Calculated properties

compound & space group & case & theory & result \\
\hline
rhombohedral Sn2Ge3SeTe4 & R3m & (11-20) biaxial strain, ε∥ = -2.4%, ε⊥ = 0 & r2SCAN+rVV10 & ΔE vs. the undeformed cell 10.04 meV/atom; avg. in-plane stress (+ = tension) -2.557 GPa \\
orthorhombic ScGe2 & Cmcm & under biaxial strain of +2% in the (001) plane & HSE06 & lowest Γ-point phonon frequency excluding acoustic modes (imaginary reported as negative) 81.23 cm-1 \\
tetragonal CuRh2Nb & P4/mmm & - & HSE06 & formation energy -0.5 eV per atom \\
KAgF2 & P63/mmc & - & HLE16 & ε∞ (isotropic average) 2.026; directionally averaged long-wavelength refractive index 1.423; birefringence (ne − no) -0.006 \\
tetragonal HfZnSb & P4/nmm & - & r2SCAN & DOS within ~0.2 eV of EF 0.370 states/eV per atom \\
orthorhombic ZnHg3SeTe3 & Pmm2 & under biaxial strain of +1.6% in the (001) plane & r2SCAN & lowest Γ-point phonon frequency excluding acoustic modes (imaginary reported as negative) 18.81 cm-1 \\
monoclinic NbMnSc2O7 & Cm & - & PET-OMat-S (machine-learned potential) & lowest Γ-point phonon frequency excluding acoustic modes (imaginary reported as negative) 81.07 cm-1 \\
triclinic NbTaGa2Ba2O10 & P-1 & - & r2SCAN & crystal density 6.163 g/cc; ⟨dNN⟩ 1.979 Å; lattice parameter along the a axis 5.831 Å; lattice parameter b 5.936 Å; c-axis lattice parameter 7.540 Å; average distance from Ta to its 6 nearest neighbors 1.988 Å \\